First-principles data

Task: estimate the r2SCAN on r2SCAN+rVV10 geometries result for an F atom (in F2Si; bonded to Si; one of 2 alike) of the adsorbed product of the step O-H* + O-SiF3* → (O)2SiF2* + HF (earlier: SiF4 binds at O-H and loses F as HF) on amorphous SiO₂ bearing 4.1 OH groups per square nanometer (adsorbed at an areal density of 0.69/nm²) (remark: one small patch, and a learned potential made the glass; the surface is metastable, as it has a lower form; the product may have lower forms).
Answer: net Bader charge of the fluorine atom in the ground state -0.82 e, F Bader charge (core-hole state, incl. hole charge) 0.02 e, screening electrons gained by the adsorbate with the core hole (Bader count, which overstates charge transfer) 0.15 and difference between the highest and lowest initial-state F 1s shifts of like atoms 0.34 eV

Task: estimate the r2SCAN on r2SCAN+rVV10 geometries result for an F atom (bonded to C; F-C 1.35 Å) of intact adsorbed hexafluorobutadiene on amorphous Al₂O₃ surface with F at an areal density of 7.2 atoms/nm² (adsorbed at an areal density of 0.90/nm²) (remark: one small patch, and a learned potential made the glass; the surface is metastable, as it has a lower form).
Answer: net Bader charge of the fluorine atom in the ground state -0.64 e, F Bader charge (core-hole state, incl. hole charge) 0.07 e and screening electrons gained by the adsorbate with the core hole (Bader count, which overstates charge transfer) 0.05

Task: estimate the r2SCAN on r2SCAN+rVV10 geometries result for an F atom (bonded to 2 Cu of the surface) of adsorbed atomic F on clean Cu(100) (adsorbed at an areal density of 0.99/nm²).
Answer: net Bader charge of the fluorine atom in the ground state -0.71 e, F Bader charge (core-hole state, incl. hole charge) -0.05 e and screening electrons gained by the adsorbate with the core hole (Bader count, which overstates charge transfer) 0.34

Q: What does r2SCAN on r2SCAN+rVV10 geometries give for an F atom (bonded to B, and to Ti of the surface) of intact adsorbed BF3 on bare anatase TiO2(101) (coverage 0.86 per nm²)?
A: The net Bader charge of the fluorine atom in the ground state is -0.78 e, the F Bader charge (core-hole state, incl. hole charge) is -0.02 e and the screening electrons gained by the adsorbate with the core hole (Bader count, which overstates charge transfer) is 0.19.

Task: estimate the r2SCAN on r2SCAN+rVV10 geometries result for an F atom (in CF; bonded to C) of reacted CF2 (split into CF (on Hf and O) and F (on Hf)) on clean m-HfO₂(1̄11) (adsorbed at an areal density of 0.76/nm²) (remark: other products may be lower).
Answer: net Bader charge of the fluorine atom in the ground state -0.66 e, F Bader charge (core-hole state, incl. hole charge) 0.06 e and screening electrons gained by the adsorbate with the core hole (Bader count, which overstates charge transfer) 0.37

Task: estimate the r²SCAN result for an added F atom (bonded to 2 Hf at 2.14 Å and 1 Ti at 2.17 Å; 2.0 Å into the amorphous HfO2 from the electrode's outer plane) at F on O's site (2.0 Å into the amorphous HfO2 from the electrode's outer plane) in a stack of TiN(001)/a-HfO₂/TiN(001) MIM structure (remark: one small model of the interface; the stack has a lower, rebuilt form).
Answer: ground-state net Bader charge on the fluorine atom -0.81 e and number of screening electrons drawn onto the core-hole atom in states within roughly 1 eV of the Fermi energy 0.00

Task: estimate the r²SCAN result for F trapped at a vacancy of N in Nb2N (P-31m) (the lowest of the inequivalent N sites, F next to 6 Nb).
Answer: F Bader charge -0.89 e and F Bader volume 8.5 Å³

Q: What does r2SCAN on r2SCAN+rVV10 geometries give for an F atom (in F2HN, which has no bond to the surface; bonded to N; one of 2 alike) of reacted NF3 (split into F2HN (with H from the slab, with no bond to the surface) and F (on Ti)) on fully NH-covered TiN(111), with NH on the N sites that continue the bulk lattice (adsorbed at an areal density of 1.08/nm²) (remark: an idealized termination; other products may be lower; a charge-transfer final state, so the main line may lie higher)?
A: The F Bader charge (core-hole state, incl. hole charge) is 0.10 e and the screening electrons gained by the adsorbate with the core hole (Bader count, which overstates charge transfer) is 0.72.

Task: estimate the r²SCAN result for F on N's site next to Mg on Ga's site in wurtzite GaN (P63mc) (charge -1, atom: F with 2 Ga at 1.90 to 2.20 Å and 1 Mg at 1.91 Å, part of the defect).
Answer: net Bader charge on F in the ground state -0.87 e

Q: What does r2SCAN on r2SCAN+rVV10 geometries give for an F atom (in F4S; bonded to S, and to La of the surface; F-S 1.85 Å, F-surface La 2.73 Å) of reacted SF6 (split into F4S (on La) and 2 × F (on La)) on unfunctionalized (0001) face of hexagonal La₂O₃ (adsorbed at an areal density of 0.83/nm²) (remark: other products may be lower; a little less sure, as it converged slowly)?
A: The F Bader charge (core-hole state, incl. hole charge) is 0.00 e and the screening electrons gained by the adsorbate with the core hole (Bader count, which overstates charge transfer) is 0.12.

Q: What does r2SCAN on r2SCAN+rVV10 geometries give for an F atom (in F4W; bonded to W, and to Zr of the surface; F-W 1.99 Å, F-surface Zr 2.26 Å) of the adsorbed product of the step WF5* → WF4* + F* (earlier: WF6 dissociates at its bond to F) on clean m-ZrO₂(1̄11) (adsorbed at an areal density of 0.75/nm²) (remark: the product may have lower forms)?
A: The net Bader charge of the fluorine atom in the ground state is -0.72 e, the F Bader charge (core-hole state, incl. hole charge) is 0.00 e and the screening electrons gained by the adsorbate with the core hole (Bader count, which overstates charge transfer) is 0.29.